According to detailed balance with unit sticking on r2SCAN+rVV10//rev-vdW-DF2, CH3CHCH2 adsorbed on Al/Cu-terminated θ-CuAl2(101) (remark: the same calculation in rev-vdW-DF2 missed its lab check on binding energies) has a lg(k_des/s⁻¹) at T = 200 °C of 12.5, a lg(k_des/s⁻¹) at T = 300 °C of 13.3 and a lg(k_des/s⁻¹) at T = 400 °C of 13.8.

At the r²SCAN level, an In atom (with a share of the trapped electrons; neighbours O at 2.12, 2.14, 2.17, 2.23 and 2.24 Å; nearest metal In at 2.95 Å; 2.17 Å from the defect) at an O vacancy with one H 2.6 Å away (charge -1; as H on metal; the missing O was bonded to 3 In; the metals nearest to the vacant site are In at 1.6 Å, In at 2.2 Å, In at 2.5 Å, In at 2.8 Å and Ga at 3.0 Å) in amorphous indium-gallium oxide (3:1 In:Ga) (remark: not checked against measurements; a learned potential made the glass; it may ionize in a larger cell; metals trap two of the electrons, and in HSE06 such forms are almost never as stable as charge +1; without the cell's charged background, about 0.2 eV higher per unit of positive charge; with the core hole its sign may differ) shows an initial-state In 1s core-level shift (CLS) from the mean In binding energy in the defect-free film of -0.03 eV and a change in the atom's initial-state In 1s binding energy on introducing the defect of 0.29 eV.

At the r²SCAN level, Co substituting for Ti at the (131) twin boundary in C54 TiSi2 (one solute atom per 0.73 nm², with a the shortest axis and c the longest) (remark: not checked against measurements) shows a Rice-Wang change in cleavage work per impurity atom (negative when embrittling), impurity at its minimum-energy site on either cleaved surface of -0.96 eV, a ΔW_sep per unit area with the solute on its preferred fracture surface, at the most stable site of -0.21 J m⁻² and a surface segregation energy from a substitutional site in bulk TiSi2, solute at its most stable site on either fracture surface (negative if bound) of -1.72 eV.

According to rev-vdW-DF2, the band of the O-H stretch of weakly hydrogen-bonded OH bonded to Si (the higher in wavenumber of 2 such; one mode per cell) at the reacting site before the step Hf-O-H* + AlMe3 → Hf-O-AlMe2* + CH4 (earlier: HfCl4 binds at O-H and loses Cl as HCl, then H2O replaces the grafted group's Cl with OH, releasing HCl (three times)) on α-cristobalite SiO2(101) surface with 4.9 single silanol groups per nm² (1.6 nm² supercell) (remark: such values missed their lab check in r2SCAN+rVV10) has a harmonic vibrational frequency of 3637 1/cm.

According to r2SCAN on HSE06 geometries, the Y_Ge defect in α-quartz GeO2 [P3121, trigonal] (charge +2, spin 3/2, about C1 symmetry, nucleus: O with 2 Ge at 1.75 to 1.76 Å, 5.41 Å from the atom with the most spin) (remark: a lower, rearranged state exists; a state with opposed spins is lower; the ground state is unsure) has a C_Q(¹⁷O) of -6.84 MHz and a net unpaired spin inside the atomic Voronoi polyhedron of 0.034 electrons.

At the rev-vdW-DF2 level, the reaction Zr(N(CH3)2)3Cp(g) + 2 SiHCl3(g) + 3 H2(g) → ZrSi2(s) + 3 CH3NCH2(g) + 5/2 C2H4(g) + 6 HCl(g) (remark: this method missed its lab check, putting depositions too far uphill) shows an E_elec(products) − E_elec(reactants) of 8.46 eV, a Gibbs free energy change at 200 °C for gaseous reactants and products each at 1 bar of 4.13 eV, a Gibbs free energy change at 300 °C for gaseous reactants and products each at 1 bar of 3.28 eV and a Gibbs free energy change at 400 °C for gaseous reactants and products each at 1 bar of 2.43 eV.

According to optB88-vdW//rev-vdW-DF2, CO2 adsorbed on O-precovered Ir(211) with 5.5 O atoms per nm² (1.09 nm² surface supercell) (remark: the same calculation in rev-vdW-DF2 missed its lab check on clean surfaces; it binds differently on the clean surface) has a ΔE_ads relative to the clean surface (positive = weaker adsorption) of 0.28 eV.

At the PBEsol on r2SCAN geometries level, Os migration by the vacancy mechanism in RuSi [Pm-3m] (on Ru's site, paired with a vacancy of Ru, rich limits set by the pure elements or spontaneous vacancies, ignoring other compounds) (remark: the same calculation in r2SCAN missed its lab check; sensitive to the numerical settings; diffusion in real samples may be far faster) shows an activation energy of diffusion with equilibrium vacancies, Ru-rich of 6.06 eV and an activation energy of diffusion with equilibrium vacancies, Si-rich of 5.14 eV.

At the harmonic transition-state theory on rev-vdW-DF2 level, SiF2(CH3)2* → SiF(CH3)2* + F* on Pt(111) (remark: this method missed its lab check on barriers) shows a 200 °C forward rate constant, log10(k/s⁻¹) of -0.8, a 300 °C forward rate constant, log10(k/s⁻¹) of 1.5, a 400 °C forward rate constant, log10(k/s⁻¹) of 3.1, a log10 k_b (s⁻¹ per site, unit coverages) at 300 °C of 11.8 and a log10 of the reactive sticking coefficient at 300 °C of -10.9.

At the PBEsol on HSE06 geometries level, the Cr_La defect in A-type La2O3 (q = -2, S = 5/2, approximately C1 symmetry) (remark: this charge is never the stable one; the ground state is unsure) shows a net spin magnetization summed over all Cr sites of 4.29 electrons, a net spin magnetization summed over all La sites of 0.22 electrons and a net spin magnetization summed over all O sites of 0.49 electrons.

At the r²SCAN level, N_i migration in hexagonal TiB2 [P6/mmm, hexagonal] (at the energy maximum along the (001) in-plane migration path, N 1-fold coordinated by B) (remark: rough, from a coarse k-mesh) shows a relaxation volume ΔV_rel of 10.2 Å3.

According to DD-PBE0 on HSE06 geometries, B on C's site next to Be on Si's site in 4H-SiC [P63mc] (4H polytype, charge -2, spin 1/2, on the hexagonal site of Si and the quasi-cubic site of C, about Cs symmetry, nucleus: C with 3 Si at 1.84 to 1.85 Å and 1 Be at 1.85 Å, 3.11 Å from the atom with the most spin, mean of 2 alike) has a ¹³C isotropic hyperfine parameter a_iso of 13.1 MHz, a dipolar ¹³C hyperfine coupling constant T (A∥ = a_iso + 2T) of 4.05 MHz and a net unpaired spin inside the atomic Voronoi polyhedron of 0.037 electrons.